Q: What does PBEsol give for GeTeSe4 (Cmmm) (at 1.5 GPa)?
A: The volume is 25.7 Å³/atom.

Task: estimate the LDA result for ZrWO5 (I4mm, no. 107) (at 10 GPa).
Answer: lattice constant a 5.323 Å, lattice constant c 7.990 Å, density 5.208 g/cm³, mean distance to the nearest neighbour 1.829 Å, shortest distance from Zr to its first shell of neighbours 1.944 Å and longest distance from Zr to its first shell of neighbours 1.982 Å